{"compound": "otherwise H-covered Si(001)-2×1 with unrebonded SB steps", "system": "reaction SiH4(g) → SiH3* + H* (dissociative adsorption) at two neighbouring atoms of a step's edge (bare Si and bare Si), 4.73 nm² cell", "method": "RPBE//r2SCAN+rVV10", "remark": "not checked against measurements", "adsorption energy before reaction (negative if bound) [eV]": 0.18, "reaction energy (from the separated reactants to the product) [eV]": -1.69}